| Crystal | System | Functional | Remark | Result |
|---|---|---|---|---|
| hydroxylated monoclinic HfO2(-111) with 2.3 terminal and 2.3 bridging OH/nm² | reaction O-Zr(C5H5)(NMe2)2* + H2O → O-Zr(C5H5)(NMe2)(OH)* + HNMe2 (co-reactant's ligand exchange; following O-H* + ZrCp(NMe2)3 → O-Zr(C5H5)(NMe2)2* + HNMe2; the grafted Zr is bonded to two O of the surface), 1.31 nm² slab cell | RPBE//r2SCAN+rVV10 | r2SCAN+rVV10 missed its lab check on barriers; a higher saddle may lie on the way; the barrier may be largely the molecule's release from another site | activation barrier (from the adsorbed state) 1.96 eV; transition-state energy (relative to the separated reactants) 1.37 eV; reverse barrier (from the adsorbed products) 0.94 eV |
| a-SiO2 surface, OH coverage 4.1 nm⁻² | reaction O-H* + O-Cu(acac)* → (O)2Cu* + Hacac (later ligand exchange; following O-H* + Cu(acac)2 → O-Cu(acac)* + Hacac; the grafted Cu is bonded to one O and one OH of the surface), 1.45 nm² slab cell | r2SCAN+rVV10 | this method missed its lab check on barriers; may be largely strain; one patch of a glass that a learned potential made | activation barrier 0.83 eV; reverse barrier (from the adsorbed products) 0.03 eV; overall barrier (largest rise from any state to a later one, desorption included) 1.95 eV |